DFT results

formula, space group, functional, calculated band gap [eV]
LiAlGe2Si5As2, #12, hybrid DFT (HSE06), 1.11